Computed values

PdHfO3 (space group R-3), (11-20) surface, 11.0 Å film by PBE (remark: doubtful: the cells may differ in a second way, such as a distortion that only some of them made, so their differences needn't come from the stated change) -> EA 5.31 eV
ordered Ga0.8Al0.2P(010) (space group Imm2), 9.7 Å film by HSE06@PBE -> EA 4.24 eV